| formula | symmetry | system | theory | remark | result |
|---|---|---|---|---|---|
| Fe2CoCu | Cmmm, No. 65 | - | DFT (PBEsol) | doubtful | lattice constant b 7.019 Å |
| Mn3Co6In2Sb | P-3m1, No. 164 | - | DFT (PBE) | doubtful: the average over energy may be far from the value at the Fermi level itself, and can even change the other way | spin polarisation near the Fermi level 33.98 % |
| ordered Hf0.5Zr0.5O2 | P21/c, No. 14 | -3% isotropic strain within the (001) plane | WC | - | calculated smallest direct gap 3.528 eV |
| chalcopyrite CGSe | - | -1.2% isotropic strain within the (001) plane | MACE-MPA-0 (machine-learned potential) | - | energy relative to the unstrained cell 1.441 meV/atom; mean in-plane stress, positive in tension -0.854 GPa |
| MnFeCo | I4mm, No. 107 | - | DFT (PBE) | doubtful | formation energy 0.1 eV per atom |
| WNiGe | P4/nmm, No. 129 | - | RPBE | - | density of states within about 0.2 eV of the Fermi level 0.374 states/eV per atom |
| Sc3B5N8 | P3m1, No. 156 | - | PBE+D3(BJ) | - | formation energy -0.5 eV per atom |
| HfCo3Al2 | P6/mmm, No. 191 | - | MACE-MPA-0 (machine-learned potential) | - | volume 14 Å³ per atom |
| YTaO4 | P-4m2 | at 1.5 GPa | DFT (PBEsol) | - | change in volume -0.781 % |
| Li2NaAs | Fm-3m, No. 225 | - | PBE+D4 | - | volume 16 Å³ per atom |
| NbVWO8 | Cm, No. 8 | - | DFT (PBEsol) | - | electron effective mass 0.74 electron masses |
| Rb2PbO3 | Cmcm, No. 63 | - | PBE+D3 | - | calculated smallest direct gap 1.126 eV |